{"formula": "langasite-type catangasite", "xc": "r²SCAN", "electronic permittivity": 3.28}
{"formula": "germanium-I", "xc": "HSEsol", "electronic permittivity": 15.4, "measured": "electronic permittivity = 15.8 (table mostly at 300 K)"}
{"formula": "orthorhombic perovskite neodymium scandate", "xc": "revPBE", "electronic permittivity": 4.87}
{"formula": "BaEr2O5Zn", "sg": "Pnma", "xc": "r2SCANh", "electronic permittivity": 3.99}